DFT results

When Pd2B (space group I4/mcm) is calculated with PBEsol+SOC, the N(E) within ~0.2 eV of EF is 0.389 states/eV per atom.